Calculated properties

ωB97M(2)//PBE0-D3(BJ) gives the gas-phase reaction Ru2Cl4(CO)6 → 2 RuCl2(CO)3 (remark: not checked against measurements) an enthalpy of dissociation at 298 K of 235.1 kJ/mol.
r²SCAN-D4//PBE0-D3(BJ) predicts that the gas-phase reaction [GeEt2]2 → 2 GeEt2 (remark: not checked against measurements) has a dissociation enthalpy at 298 K of 183.9 kJ/mol.
PBE0-D3(BJ) predicts that the gas-phase reaction [AgBr]2 → 2 AgBr (remark: not checked against measurements) has a dissociation enthalpy at 298 K of 180.4 kJ/mol and an entropy change of the reaction at 298 K and 1 bar of 140 J/(mol K).
CCSD(T)//PBE0-D3(BJ) predicts that the gas-phase reaction [Ag(NEt2)]2 → 2 Ag(NEt2) (remark: not checked against measurements) has a dissociation enthalpy at 298 K of 208.9 kJ/mol.
r²SCAN+rVV10//PBE0-D3(BJ) gives the gas-phase reaction Ti2F8 → 2 TiF4 (remark: not checked against measurements) an enthalpy of dissociation at 298 K of 41.6 kJ/mol.
ωB97M-V//PBE0-D3(BJ) predicts that the gas-phase reaction [Sn(OMe)2]2 → 2 Sn(OMe)2 (remark: not checked against measurements) has a dissociation enthalpy at 298 K of 172.9 kJ/mol, a G(products) − G(reactants) at 298 K and 1 bar of 116 kJ/mol, a G(products) − G(reactants) at 500 K and 1 bar of 75 kJ/mol and a G(products) − G(reactants) at 700 K and 1 bar of 35 kJ/mol.
ωB97M-V//PBE0-D3(BJ) predicts that the gas-phase reaction [ZnH2]2 → 2 ZnH2 (remark: not checked against measurements) has a dissociation enthalpy at 298 K of 44.4 kJ/mol, a G(products) − G(reactants) at 298 K and 1 bar of 11 kJ/mol, a G(products) − G(reactants) at 500 K and 1 bar of -12 kJ/mol and a G(products) − G(reactants) at 700 K and 1 bar of -34 kJ/mol.
CCSD(T)//PBE0-D3(BJ) gives the gas-phase reaction [BCl2(NH2)]2 → 2 BCl2(NH2) (remark: not checked against measurements) a dissociation enthalpy at 298 K of 69.6 kJ/mol.
r²SCAN+rVV10//PBE0-D3(BJ) predicts that the gas-phase reaction B2H6 → 2 BH3 (remark: not checked against measurements) has an enthalpy of dissociation at 298 K of 188.4 kJ/mol.
ωB97M-V//PBE0-D3(BJ) gives the gas-phase reaction [AlH2I]2 → 2 AlH2I (remark: not checked against measurements) a dissociation enthalpy at 298 K of 118.1 kJ/mol, a G(products) − G(reactants) at 298 K and 1 bar of 68 kJ/mol, a G(products) − G(reactants) at 500 K and 1 bar of 32 kJ/mol and a G(products) − G(reactants) at 700 K and 1 bar of -4 kJ/mol.
rev-vdW-DF2//PBE0-D3(BJ) predicts that the gas-phase reaction Al2Cl6 → 2 AlCl3 (remark: not checked against measurements) has an enthalpy of dissociation at 298 K of 116.6 kJ/mol.
ωB97M(2)//PBE0-D3(BJ) gives the gas-phase reaction Co2(CO)8 → 2 Co(CO)4 (remark: not checked against measurements; far from the other functionals; the dimer is a loose pair) a dissociation enthalpy at 298 K of 242.6 kJ/mol.
ωB97M-V//PBE0-D3(BJ) gives the gas-phase reaction [Al(SMe)3]2 → 2 Al(SMe)3 (remark: not checked against measurements) a dissociation enthalpy at 298 K of 171.8 kJ/mol, a G(products) − G(reactants) at 298 K and 1 bar of 108 kJ/mol, a G(products) − G(reactants) at 500 K and 1 bar of 68 kJ/mol and a G(products) − G(reactants) at 700 K and 1 bar of 30 kJ/mol.
CCSD(T)//PBE0-D3(BJ) predicts that the gas-phase reaction [MgH2]2 → 2 MgH2 (remark: not checked against measurements) has a dissociation enthalpy at 298 K of 133.8 kJ/mol.
PBE0-D3(BJ) gives the gas-phase reaction [Ti(OEt)4]2 → 2 Ti(OEt)4 (remark: not checked against measurements) a dissociation enthalpy at 298 K of 104.6 kJ/mol and an entropy change of the reaction at 298 K and 1 bar of 269 J/(mol K).
ωB97M-V//PBE0-D3(BJ) predicts that the gas-phase reaction [GaMe2(OH)]2 → 2 GaMe2(OH) (remark: not checked against measurements) has a dissociation enthalpy at 298 K of 176.4 kJ/mol, a G(products) − G(reactants) at 298 K and 1 bar of 114 kJ/mol, a G(products) − G(reactants) at 500 K and 1 bar of 71 kJ/mol and a G(products) − G(reactants) at 700 K and 1 bar of 29 kJ/mol.
ωB97M(2)//PBE0-D3(BJ) gives the gas-phase reaction [SnBr2]2 → 2 SnBr2 a dissociation enthalpy at 298 K of 105.6 kJ/mol.
ωB97M-V//PBE0-D3(BJ) gives the gas-phase reaction [AlHCl2]2 → 2 AlHCl2 (remark: not checked against measurements) a dissociation enthalpy at 298 K of 123.7 kJ/mol, a G(products) − G(reactants) at 298 K and 1 bar of 72 kJ/mol, a G(products) − G(reactants) at 500 K and 1 bar of 36 kJ/mol and a G(products) − G(reactants) at 700 K and 1 bar of 1 kJ/mol.
r²SCAN-D4//PBE0-D3(BJ) gives the gas-phase reaction [BMe2(OAc)]2 → 2 BMe2(OAc) (remark: not checked against measurements) a dissociation enthalpy at 298 K of 59.9 kJ/mol.
ωB97M(2)//PBE0-D3(BJ) gives the gas-phase reaction [MoEt4]2 → 2 MoEt4 (remark: not checked against measurements; a ground state's spin is unsure; the dimer is a loose pair) a dissociation enthalpy at 298 K of 19.7 kJ/mol.
r²SCAN-D4//PBE0-D3(BJ) gives the gas-phase reaction [Al(NH2)3]2 → 2 Al(NH2)3 (remark: not checked against measurements; a structure keeps a stray imaginary mode) a dissociation enthalpy at 298 K of 217.0 kJ/mol.
PBE0-D3(BJ) gives the gas-phase reaction [GaH2F]2 → 2 GaH2F (remark: not checked against measurements) a dissociation enthalpy at 298 K of 154.4 kJ/mol and an entropy change of the reaction at 298 K and 1 bar of 172 J/(mol K).
r²SCAN+rVV10//PBE0-D3(BJ) gives the gas-phase reaction Mo2I8 → 2 MoI4 (remark: not checked against measurements; a ground state's spin is unsure) an enthalpy of dissociation at 298 K of 35.3 kJ/mol.
rev-vdW-DF2//PBE0-D3(BJ) predicts that the gas-phase reaction Cu2I2 → 2 CuI (remark: not checked against measurements) has an enthalpy of dissociation at 298 K of 212.9 kJ/mol.